DFT results

[WC] tetragonal Ga1 Hg1 Zr2 (space group P4/mmm, no. 123): electronic DOS in a window of about ±0.2 eV centered on the Fermi energy = 0.759 states/eV per atom, mean Fermi speed = 3.939 10⁵ m/s